rVV10 run on FO2PbSb (P21/m) finished: shear modulus (Hill average) = 17.10 GPa, Young's modulus (Hill average) = 42.67 GPa, Poisson's ratio (Hill average) = 0.247